[DFT (r2SCAN)] HgZnMg3STe4 in Cm, No. 8 (remark: doubtful: the cell and its end members may not have kept one structure): mixing energy relative to Mg3Zn2STe4 and Mg3Hg2STe4 in the R3m structure = -3.603 meV/atom